Computed values

| crystal | case | method | remark | ¹¹⁵In NQCC (C_Q) [MHz] | quadrupolar asymmetry parameter ηQ |
|---|---|---|---|---|---|
| InGaZnO4 (amorphous, quench rate = 270 K/ps) | In atom (with a share of the trapped electrons; neighbours O at 2.07, 2.17 and 2.43 Å; nearest metal Zn at 2.87 Å; 2.94 Å from the defect) at an O vacancy holding one H (charge -1; as H on metal; the missing O was bonded to 1 In, 1 Ga and 2 Zn; nearest metals Ga at 1.9 Å, Zn at 2.4 Å, Zn at 2.5 Å, In at 2.9 Å and Ga at 3.4 Å) | DFT-r2SCAN | such values missed their lab check, which had only other elements; a learned potential made the glass; it may ionize in a larger cell; metals trap two of the electrons, and in HSE06 such forms are almost never as stable as charge +1 | -435 | 0.84 |